{"compound": "BaMg3Ag2", "space_group": "P6/mmm", "method": "DFT (r2SCAN)", "field gradient Vzz (Ag) [×10²¹ V/m²]": 7.04, "field gradient's asymmetry (Ag)": 0.10}
{"compound": "Cs2PdCdH6", "space_group": "Fm-3m", "method": "r2SCAN shifted to the HSE06 gap", "refractive index at long wavelengths": 2.52, "electronic permittivity": 6.36, "refractive index at 589 nm": 3.65, "onset of direct absorption at 1 per μm [eV]": 1.99, "computed onset above band gap [eV]": 0.00, "onset of direct absorption at 10 per μm [eV]": 2.07}
{"compound": "CsTmS2", "space_group": "R-3m", "method": "r2SCAN+rVV10", "shear modulus [GPa]": 30.9, "Young's modulus [GPa]": 76.9, "Poisson ratio": 0.24, "density [g/cm³]": 5.49, "hydrostatic bulk modulus [GPa]": 50.1, "universal anisotropy index": 0.62}
{"compound": "LuYO2(O2)", "space_group": "Cm", "method": "r2SCAN+SOC", "valence spin splitting [meV]": 28, "valence spin splitting coefficient α [eV Å]": 0.11, "conduction spin splitting [meV]": 6}
{"compound": "MgNiP2O7", "space_group": "P2_1/c", "method": "r2SCAN+U", "shear modulus [GPa]": 66.0, "Young's modulus [GPa]": 169, "Poisson ratio": 0.28, "density [g/cm³]": 3.59, "hydrostatic bulk modulus [GPa]": 125, "universal anisotropy index": 0.38}
{"compound": "MnCr3P6Te2O24", "space_group": "P1", "method": "r2SCAN+U", "computed least direct gap [eV]": 0.94, "computed band gap with spin-orbit coupling [eV]": 0.81}
{"compound": "LiLaSb2", "space_group": "P4/nmm", "method": "r2SCAN+rVV10", "permittivity at 633 nm (ε1)": 7.6, "permittivity at 633 nm (ε2)": 9.5}
{"compound": "CaMg2Zn10", "space_group": "Fmmm", "method": "DFT (r2SCAN)", "electrons per atom (filled shells, Zn 3d)": 10, "band centre from the Fermi level (filled shells, Zn 3d) [eV]": -7.60}
{"compound": "BiAuF6", "space_group": "P41212", "method": "r2SCAN shifted to the HSE06 gap", "refractive index at 589 nm (across c)": 1.75, "refractive index at 589 nm (along c)": 1.86}
{"compound": "CeAl4", "space_group": "I4/mmm", "method": "DFT (r2SCAN)", "volume [Å³ per atom]": 21}
{"compound": "V7S8", "space_group": "C2", "method": "DFT (r2SCAN)", "magnetic moment [μB per atom]": 0.0}
{"compound": "C14H10N2O", "space_group": "P21", "method": "r2SCAN+rVV10", "energy above hull [meV/atom]": 236, "cohesive energy [eV/atom]": 5.34, "density [g/cm³]": 1.37}
{"compound": "NdRh2Si2", "space_group": "I4/mmm", "method": "DFT (r2SCAN)", "formation energy [eV per atom]": -1.2}
{"compound": "Cr5CoIr6", "space_group": "Immm", "system": "193Ir Mössbauer spectrum", "method": "DFT (r2SCAN)", "mean isomer shift against Ir metal [mm/s]": 1.08}
{"compound": "ZrBe5", "space_group": "P6/mmm", "method": "DFT (r2SCAN)", "bulk modulus [GPa]": 129}
{"compound": "Au7GeBi2", "space_group": "P-4m2", "method": "DFT (r2SCAN)", "states at the Fermi level [per eV per atom]": 0.39}